At the DFT-LDA level, ScAg2In (Fm-3m) shows a DOS within ~0.4 eV of EF of 0.401 states/eV per atom. According to r2SCAN meta-GGA, substitutional vanadium on the niobium site in niobium(II) sulfide (P-3m1) (1-in-18 replacement) has a DOS within ~0.4 eV of EF of 0.629 states/eV per atom. At the r2SCAN meta-GGA level, molybdenum monophosphide (P-6m2) shows a DOS within ~0.4 eV of EF of 0.385 states/eV per atom. According to DFT-LDA, Al8IrNi2PtRu4 (Fmm2) has a DOS within ~0.4 eV of EF of 0.293 states/eV per atom. According to HSE12s, Al6Hf3Nb3Pd4 (Amm2) has a DOS within ~0.4 eV of EF of 0.427 states/eV per atom and a mixing energy relative to Hf3Pd2Al3 and Nb3Pd2Al3 in the P-62m structure of 19.11 meV per atom. According to PBEsol+SOC, RbEuS2 (R-3m) has a DOS within ~0.4 eV of EF of 1.209 states/eV per atom, a maximum local spin moment of 6.157 μB and a highest atom-resolved orbital moment mL in absolute value of 0.853 μB. At the HSE12s level, a neutral Ti vacancy (6-fold site) in Ti5Pt3 (P-4m2) (32-atom cell) shows a DOS within ~0.4 eV of EF of 0.626 states/eV per atom. At the r²SCAN+SOC level, substitutional indium on the germanium site (InGe) (site 1 of 4) in C2Ge3 (I-4m2) (dopant: In, 16.7%) shows a DOS within ~0.4 eV of EF of 0.156 states/eV per atom. At the r²SCAN+SOC level, CPd2V2 (R-3m) shows a DOS within ~0.4 eV of EF of 0.856 states/eV per atom. At the SOGGA level, AlNi4PPd (P4/mmm) shows a DOS within ~0.4 eV of EF of 0.295 states/eV per atom. According to r²SCAN+rVV10+SOC, substitutional carbon on the phosphorus site (CP) in CaIrNiP2 (I-4m2) (1-in-10 replacement) has a DOS within ~0.4 eV of EF of 0.459 states/eV per atom. At the DFT (PBEsol) level, indium monobismuthide (P4/nmm) shows a DOS within ~0.4 eV of EF of 0.344 states/eV per atom. According to DFT (PBEsol), substitutional zirconium on the hafnium site (ZrHf) in dihafnium silicide (I4/mcm) (1-in-16 replacement) has a DOS within ~0.4 eV of EF of 0.475 states/eV per atom. At the HSE06 hybrid DFT level, CaGa4NiPd2 (R-3m) shows a DOS within ~0.4 eV of EF of 0.311 states/eV per atom. According to HLE17, a neutral platinum vacancy (VPt) (next to 5 Al, 3 Cu and 3 Pt) in Al3Cu3Pt4 (P3m1) (calculated in a cell of 30 atoms) has a DOS within ~0.4 eV of EF of 0.332 states/eV per atom. According to r2SCAN meta-GGA, neutral interstitial hydrogen (H_{i}) in BaMgPdSr (R3m) (calculated in a cell of 28 atoms) has a DOS within ~0.4 eV of EF of 0.682 states/eV per atom.